First-principles data

[DFT (r2SCAN)] InP (F-43m), Mg on In's site at the In core of the 30° Shockley partial, Burgers vector 1/6⟨112⟩, line along ⟨110⟩, glide plane (111), core structure: glide set, with its core atoms paired along the line, one defect per 16.7 Å of line: nearest-neighbour distance of Mg in the bulk, charge state -1 = 2.53 Å, Löwdin partial charge of Mg in the bulk for the -1 charge state = 1.43 e
[DFT (r2SCAN)] Mg atom inserted into amorphous Na2Si2O5, charge +2, mean over cells' lowest sites (remark: this method missed its lab check; a learned potential made the glass): NN distance around Mg = 1.90 Å